Formula	Case	Functional	Remark	Vertical defect level above the valence band edge of amorphous La2O3, charge state +1 to +2 [eV]	Ionic relaxation energy in charge state +2 after a vertical transition from charge state +1 [eV]	ΔQ (+2/+1) [amu^½ Å]
O vacancy near the amorphous La2O3/amorphous HfO2 interface	within a-HfO2, 3.2 Å beyond interface 2, first shell of 3 Hf	DFT-HSE06	one site in one model; a metastable level; not converged with the cell's size; a lower structure may be missing; this method missed its lab check; includes rebonding	1.91	1.57	11.2